Computed values

r2SCAN ΔSCF run on monoclinic ZrO2, C_{O}–Nb_{Zr} center, charge +3, on the O site with 3 Zr at 2.05 to 2.16 Å, atom: C with 2 O at 1.49 to 1.50 Å, 1 Nb at 2.03 Å and 2 Zr at 2.41 to 2.81 Å, part of the defect (remark: such values missed their lab check) finished: initial-state part of the C 1s shift (relative to interstitial C at charge +4) = -4.84 eV
r2SCAN molecular dynamics run on rearranged form of amorphous Al2O3 with F, one impact of a neutral 15 eV Ar atom, incident along the normal, aimed at a point 0.1 Å from the highest atom, which is F, on a line that passes 0.07 Å from F 1.3 Å above the top and 0.98 Å from Al at the top, slab at 0 K (remark: the total energy wasn't well conserved; one trajectory, not a mean; a learned potential made the glass) finished: greatest recoil energy of any of the slab's Al atoms = 2.34 eV, greatest recoil energy of any of the slab's O atoms = 0.82 eV, greatest recoil energy of any of the slab's F atoms = 8.91 eV
r2SCAN with semicore states run on amorphous In2O3, O atom (bonded to 4 In at 2.18 to 2.28 Å) (the lower in coupling of 2 such), defect-free, quenched sample 5 (remark: such values missed their lab check; a learned potential made the glass; the sign means little, as η is near 1) finished: quadrupole coupling C_Q of ¹⁷O = -2.27 MHz
a collision-limit estimate on r2SCAN-D4//PBE0-D3(BJ) run on gas-phase reaction Cr(CO)5(PH3) → Cr(CO)4(PH3) + CO (remark: not checked against measurements) finished: log10 of an upper bound on the high-pressure rate constant in s⁻¹ (200 °C) = -2.6, log10 of an upper bound on the high-pressure rate constant in s⁻¹ (300 °C) = 1.1, log10 of an upper bound on the high-pressure rate constant in s⁻¹ (400 °C) = 3.7
hybrid DFT (HSE06) run on 2H-AlN, Be_{Al}–Hf_{Al} center, lowest-energy configuration for each charge state (remark: not checked against measurements) finished: transition level above the valence band top at a hydrostatic volume change of -1.5% (0/-1) = 5.391 eV, transition level above the valence band top at a hydrostatic volume change of +1.5% (0/-1) = 5.316 eV, transition level above the valence band top at -2% biaxial strain in the (001) plane (0/-1) = 5.547 eV, transition level above the valence band top at +2% biaxial strain in the (001) plane (0/-1) = 5.137 eV, transition level above the valence band top at -1% strain under uniaxial stress along [100] in the most favourable orientation (0/-1) = 5.388 eV, transition level above the valence band top at +1% strain under uniaxial stress along [100] in the most favourable orientation (0/-1) = 5.307 eV
DFT (r2SCAN) run on IrAl (Pm-3m), isolated [111] nanowire with a diameter of 2 nm, made, 122 atoms/cell, cell formula Al61Ir61 finished: share of the bulk's bonds lost in the ideal cut (bonds of up to 3.11 Å) = 13 %, share of undercoordinated atoms in the ideal cut = 39 %
r2SCAN+rVV10 run on CuCl2(s) (C2/m), etch reaction CuCl2(s) + H(Me2amd)(g) → CuCl(Me2amd)(g) + HCl(g) (Me2amd = N,N'-dimethylacetamidinate) finished: overall reaction energy per atom removed = 1.94 eV
r2SCAN with semicore states run on In-Ga-Zn oxide (amorphous, 2:1:2 metal atomic ratio), Ga atom (bonded to 4 O at 1.81 to 1.86 Å), undefected host, quenched structure no. 6 (remark: such values missed their lab check; a learned potential made the glass) finished: quadrupole coupling C_Q of ⁷¹Ga = -13.2 MHz
HISS run on 4H-SiC (P6_3mc), Cl_{C}–F_{i} center, h configuration on the C sublattice, M(q = 0) = 0 μ_B, M(q = -1) = 1 μ_B, with the q = 0 state metastable finished: mass-weighted displacement ΔQ between the charge states (0/-1) = 1.70 amu^½ Å, largest displacement of an atom between the charge states (0/-1) = 0.27 Å
harmonic transition-state theory on optB88-vdW//rev-vdW-DF2 run on CHNH2* → NH2* + CH* on the Sc/Si-terminated ScSi(010) surface (lattice parameters c < a < b) (remark: the same calculation in rev-vdW-DF2 missed its lab check on barriers) finished: log10 of the forward rate constant in s⁻¹ (200 °C) = 8.4, log10 of the forward rate constant in s⁻¹ (300 °C) = 9.3, log10 of the forward rate constant in s⁻¹ (400 °C) = 9.9, log10 of the backward rate constant in s⁻¹ (300 °C, per site at unit coverages) = -5.1
RPBE on rescaled rev-vdW-DF2 geometries run on subsurface interstitial N under the Ni/Si-terminated NiSi(010) surface, axes b < a < c, 1.7 N atoms/nm², most stable site up to 2.15 Å deep (remark: the same calculation in rev-vdW-DF2 missed its lab check on pure metals; a host atom moved far off its site; metastable, as a structure with a displaced host atom lies lower) finished: absorption energy (N taken from gaseous NH3 minus 3/2 H2, negative if exothermic) = 2.29 eV, energy relative to N on the surface = 2.07 eV
DFT (PBEsol) run on diffusion of the B interstitial or interstitialcy in bulk diamond-cubic Si, q = +1 (remark: not checked against measurements; no finite-size charge correction) finished: migration barrier = 1.13 eV
RPBE//rev-vdW-DF2 run on adsorbed CH2C(C)CH on the Al-terminated ZrAl3(110) slab in the D0₂₃ structure (remark: the same calculation in rev-vdW-DF2 missed its lab check) finished: formation energy (against CH4(g) and H2(g)) = 5.66 eV
r2SCAN + defect scattering theory run on Ru2Si (Pnma), interstitial C next to a vacancy of Ru, vacancy on the 4c Ru site whose nearest neighbor is Si at 2.45 Å (remark: not checked against measurements) finished: residual resistivity in the dilute limit (averaged over directions) = 46.0 μΩ cm per at.%, residual resistivity in the dilute limit (along a) = 60.1 μΩ cm per at.%, residual resistivity in the dilute limit (along b) = 28.6 μΩ cm per at.%, residual resistivity in the dilute limit (along c) = 49.5 μΩ cm per at.%
HSE06 on r2SCAN geometries run on In-Ga-Zn oxide (amorphous, 5:1:3 metal atomic ratio), O atom (bonded to 1 In and 2 Zn; to 2 In and 2 Zn without the defect; 1.67 Å from the defect) at interstitial H (charge +1; as a hydroxyl; nearest metals In at 2.5 Å, Ga at 2.5 Å, Zn at 2.9 Å, In at 2.9 Å and In at 3.1 Å) (remark: such values missed their lab check; a learned potential made the glass; includes a lasting rearrangement of the glass; the sign means little, as η is near 1) finished: quadrupole coupling C_Q of ¹⁷O = 2.49 MHz
DFT (PBEsol) run on clean germanium (100) surface with p(2×2) dimer buckling, band of the symmetric C-H stretch of CH2 bonded to C and N (the higher in wavenumber of 2 such; 2 modes per cell) at the reacting site after the step Hf(NEtMe)4 → Hf(NEtMe)3* + NEtMe*, cell area 1.3 nm² (remark: not checked against measurements; another conformer than in r2SCAN+rVV10; the product may have lower forms; rough, from few k-points) finished: infrared intensity (per cell, summed over both in-plane directions) = 27 km/mol